First-principles data

| crystal | symmetry | case | method | remark | excess energy over the bulk crystal (0 K) [eV/atom] | excess energy per nominal surface area (0 K) [J/m²] |
|---|---|---|---|---|---|---|
| Os | P63/mmc | free-standing 1.23 nm diameter [2-1-10] nanowire, 23 atoms per repeat | r2SCAN | not checked against measurements; magnetic here, unlike the bulk, perhaps spuriously | 1.074 | 3.75 |